DFT results

r2SCAN meta-GGA gives Fe<sub>11</sub>RuSi<sub>2</sub> in Pm, #6 (pair in the middle configuration) a shortest distance between the two Ru atoms of 4.050 Å. r2SCAN meta-GGA gives Y<sub>7</sub>RuO<sub>12</sub> in P1, #1 (pair in the middle configuration) a shortest distance between the two Ru atoms of 3.865 Å.